Simulation summary

Crystal	Space group	Method	Result
hexagonal indium gallium arsenide InGa2As3	P63mc	DFT (PBE)	elastic constant C44 26.68 GPa; νH 0.258; empirical-model Hv 4.793 GPa; longitudinal acoustic velocity (polycrystalline average) 4.342 km/s; S-wave velocity of the polycrystalline material 2.482 km/s; θD from elastic constants 278.1 K
InVCSn	P3m1	PET-OMat-S (machine-learned potential)	elastic constant C44 16.54 GPa; νH 0.392; longitudinal acoustic velocity (polycrystalline average) 3.609 km/s; S-wave velocity of the polycrystalline material 1.521 km/s; θD from elastic constants 187.9 K